DFT results

* elementary step Ru(acac)3* → Ru(CH3C(O)CHC(CH2)O)(acac)2* + H* on Ru(0001) with 3.1 C2H5 nm⁻² preadsorbed, 1.59 nm² cell, acac: acetylacetonate: rev-vdW-DF2 (remark: this method missed its lab check on clean surfaces' barriers) activation barrier relative to the adsorbed reactant 0.50 eV, ΔETS relative to the clean surface (gas-phase reference for both) 0.93 eV
* CH3CH2I(ads) → CH2CH2I(ads) + H(ads) on Rh(111) with 1.3 nm⁻² of preadsorbed hexafluoroacetylacetonate, 1.57 nm² cell, hfac: hexafluoroacetylacetonate: rev-vdW-DF2 (remark: this method missed its lab check on clean surfaces' barriers; further bonds break past the saddle) activation barrier relative to the adsorbed reactant 0.77 eV
* the reaction MoH2Cp2* → MoH2(cyclo[CCHCHCHCH])(Cp)* + H* on Si-terminated tetragonal MoSi2(112) precovered with 4.8 I per nm², 1.65 nm² cell: rev-vdW-DF2 (remark: this method missed its lab check on clean surfaces' barriers; the surface itself rearranges; the layer rearranges into a higher form than its reference, and a lower one may exist) activation barrier relative to the adsorbed reactant 0.90 eV, ΔETS relative to the clean surface (gas-phase reference for both) 0.09 eV
* the reaction CH3CH2I* → CH2CH2I* + H* on Mo(110) precovered with 2.3 (EtCp) per nm², 1.75 nm² cell: optB88-vdW//rev-vdW-DF2 (remark: the same calculation in rev-vdW-DF2 missed its lab check on clean surfaces' barriers; the path may rise further; only an estimate, as no saddle converged; a reactant or product has no intact minimum; further bonds break past the saddle) activation barrier relative to the adsorbed reactant 0.32 eV
* the reaction Ru(acac)2(CO)2* → Ru(CH3C(O)CC(CH3)O)(acac)(CO)2* + H* on Al-terminated RuAl(100) precovered with 11.2 H per nm², 1.61 nm² cell, acac: acetylacetonate: RPBE//rev-vdW-DF2 (remark: the barrier may be far too high, as the path may not begin at the reactant's lowest pose) activation barrier relative to the adsorbed reactant 1.89 eV, ΔETS relative to the clean surface (gas-phase reference for both) 0.20 eV
* surface dissociation step CH2CHCHCH2* + * → CH2CHCHCH* + H* on Hf/N-terminated HfN(100): optB88-vdW//rev-vdW-DF2 (remark: the same calculation in rev-vdW-DF2 missed its lab check) activation barrier relative to the adsorbed reactant 1.73 eV, ETS − E(gas-phase reactant) -0.84 eV
* reaction Cu(dmap)2* → Cu(dmap)* + dmap* on Al-terminated θ-CuAl2(001) precovered with 16.4 H per nm², 1.83 nm² cell, dmap: 1-dimethylamino-2-propoxide: RPBE//rev-vdW-DF2 (remark: the surface itself rearranges; a bond is so stretched that an adsorbate may be little more than its pieces; the layer rearranges into a higher form than its reference, and a lower one may exist; an adsorbed state may be short-lived; it may split as it lands; may include a further rebuilding of the surface; the top lies below the separated reactants or products) activation barrier relative to the adsorbed reactant -0.20 eV
* reaction NiCp(NO)* → Ni(cyclo[CCHCHCHCH])(NO)* + H* on Al/Ni-terminated NiAl(110) precovered with 2.1 CH3CH(CH2)CH3 per nm², A = 0.94 nm²: r²SCAN+rVV10//rev-vdW-DF2 (remark: the same calculation in rev-vdW-DF2 missed its lab check on clean surfaces' barriers) activation barrier relative to the adsorbed reactant 1.76 eV, ETS − E(gas-phase reactant) -1.06 eV, ΔETS relative to the clean surface (gas-phase reference for both) -0.08 eV